At the HSE06 level, a Na-on-Al substitution (Na_{Al}) in wurtzite AlN (#186) (charge -1, spin 1/2, about Cs symmetry, nucleus: N with 3 Al at 1.88 to 1.91 Å and 1 Na at 2.22 Å, with the most spin) shows an isotropic ¹⁴N hyperfine coupling a of 20.9 MHz, an axial ¹⁴N hyperfine coupling b (A∥ = a + 2b) of 36.1 MHz, a quadrupole coupling eQVzz/h of ¹⁴N of 5.32 MHz, a field-gradient asymmetry η of 0.02, a net spin on the atom (in its Voronoi cell) of 0.766 electrons and a net s spin on the atom (in its PAW sphere) of 0.017 electrons.